According to r²SCAN+rVV10, a surface O atom (bonded to H and 2 Al; donating an H bond to O; 2.5 Å below the adsorbate-free surface's top heavy atom) beside intact adsorbed AlHMe2 on amorphous Al2O3 with 7.2 OH per nm² (coverage 0.90 per nm²) (remark: one small patch, and a learned potential made the glass; the surface is metastable, as it has a lower form; a bond of the surface opens) has a bond length O-H of 1.01 Å, a shortest bond length O-Al of 1.79 Å, a longest bond length O-Al of 1.80 Å and a hydrogen-bond length from H to its acceptor (donated to O) of 1.64 Å.
According to r²SCAN+rVV10, a surface O atom (bonded to H and Si, and to Hf of the adsorbate; level with the adsorbate-free surface's top heavy atom) beside the adsorbed product of the step O-Hf(OMe)3* → O-HfH(OMe)2* + H2C=O (earlier: Hf(OMe)4 monomer binds at O-H and loses OMe as MeOH) on (101) surface of α-cristobalite SiO2 with a single-silanol density of 4.9 nm⁻² (θ = 0.61 nm⁻²) (remark: the product may have lower forms) has a bond length O-H of 0.97 Å, a bond length O-Si of 1.67 Å and a bond length O-Hf (to the adsorbate) of 2.33 Å.
According to r²SCAN+rVV10, a surface O atom (bonded to H and Hf, and to Al of the adsorbate; donating an H bond to O; 0.1 Å below the adsorbate-free surface's top heavy atom) beside the adsorbed product of the step O-H* + AlEt3 → O-AlEt2* + C2H6 on a-HfO2 (6.7 OH/nm²) (θ = 0.84 nm⁻²) (remark: one small patch, and a learned potential made the glass; the product may have lower forms) has a bond length O-H of 0.99 Å, a bond length O-Hf of 2.14 Å, a bond length O-Al (to the adsorbate) of 1.85 Å and a hydrogen-bond length from H to its acceptor (donated to O) of 1.83 Å.